Simulation summary

surface obtained by adding 0.8 HBr units per nm² to clean Ge(100) with p(2×2) dimer buckling, recoil ejection of GeBr from the surface, T = 0 K, supercell area 1.28 nm², one trajectory following a 7.327 eV outward normal recoil of the whole GeBr species, with its Ge atom 2.23 Å deeper than the topmost atom and 3 Ge–Ge bonds to the surface by r2SCAN molecular dynamics => GeBr center-of-mass kinetic energy along the surface normal at 181.19 fs 1.12 eV, GeBr center-of-mass kinetic energy along the surface normal at 225.19 fs 0.89 eV, GeBr center-of-mass kinetic energy along the surface normal at 275.79 fs 0.72 eV